1. Ti2VAlC2 (P63mc): PBEsol lowest q = 0 optical phonon frequency ν_opt (minus sign if imaginary) 81.97 1/cm, ab-plane electron-phonon resistivity at 300 K 25.11 uOhm cm, phonon-limited resistivity along the c axis at 300 K 48.80 uOhm cm, electron-phonon coupling constant λ 0.193, mean free path of electrons at 300 K 8.447 nm
2. ordered In0.5Al0.5Te (Pnma): LDA cell volume per atom 29.9 A^3/atom